Ta2Se in P4/nmm, sheet, 2 layers / DFT-LDA / density of states within about 0.2 eV of the Fermi energy 0.685 states/eV per atom
InAl5P2BiAs3 in No. 1 / MACE-MPA-0 (machine-learned potential) / energy relative to the composition-weighted average of InAl5P2Bi4 and InAl5P2As4 in their Cm forms 24.32 meV per atom
SnZn3Sr2Ge4 in No. 115, point defect Sr(Zn) (q = 0) (4-fold site), simulation box of 30 atoms / GAM / density of states within about 0.4 eV of the Fermi energy 0.316 states/eV per atom
BiSn3Ag4Ba2 in No. 115, point defect Ba(Ag) (q = 0) (site 2 of 3), simulation box of 30 atoms / DFT (PBEsol) / density of states within about 0.4 eV of the Fermi energy 0.455 states/eV per atom
Ta3Ti5N4 in No. 99, point defect C(N) (site 4 of 4), 1 of 16 replaced / hybrid DFT (HSE06) (remark: doubtful: the cells may differ in a second way, such as a distortion that only some of them made, so their differences needn't come from the stated change) / density of states within about 0.4 eV of the Fermi energy 0.356 states/eV per atom
Ta4Cu3 in P6/mmm, neutral Cu-on-Ta antisite (14-fold site), 28-atom cell / DFT (r2SCAN) / density of states within about 0.4 eV of the Fermi energy 0.799 states/eV per atom
TaNbSn in I4mm, (100) surface, 5.3 Å film / DFT (r2SCAN) / density of states within about 0.2 eV of the Fermi energy 0.868 states/eV per atom
PdNb2S6 in C2/m, neutral Pd-on-S antisite (site 2 of 3), 27-atom cell, from the pure elements / r2SCAN+rVV10 / defect formation energy 1.9 eV
ordered GaSe0.75S0.25 in No. 12, point defect P(S), 1 of 4 replaced / HSE06+D3(BJ) (remark: doubtful) / total spin magnetic moment of the cell 0.500 μ_B / maximum spin magnetic moment on a single atom 0.153 μ_B
Ag2Se in Pnma, (010) surface, 4.8 Å film / HLE16 / electron affinity 4.2 eV
Y3AsS2 in No. 164, (11-20) facet, d_slab = 9.8 Å / HSE12 (remark: doubtful: it includes the strain energy of another functional's geometry) / surface energy per unit area 1.2 J/m²
RuSc6Ge2 in No. 189 / hybrid DFT (HSE06) / theoretical band gap 0.0 eV
Ti2Al2BaO8 in No. 147, point defect Zn(Al), 1 of 4 replaced / hybrid DFT (HSE06) / theoretical max. energy gap near E_F 5.450 eV / total spin magnetic moment of the cell 1 μ_B / maximum spin magnetic moment on a single atom 0.197 μ_B
SrO2 in No. 63 / DFT (PBEsol) / cell parameter a 5.158 angstrom / b 8.150 angstrom / cell length c 4.859 angstrom
Bi2ScAg3 in No. 12 / DFT (r2SCAN) (remark: doubtful: the average over energy may be far from the value at the Fermi level itself, and can even change the other way) / density of states within about 0.4 eV of the Fermi energy 0.278 states/eV per atom
MnPbNa2Br6 in No. 146, point defect Pb(Br) (q = 0) (site 2 of 2), 30-atom cell, μ_i = μ_i(pure element) / r2SCAN+rVV10 (remark: doubtful: it includes the strain energy of another functional's geometry) / defect formation energy 4.5 eV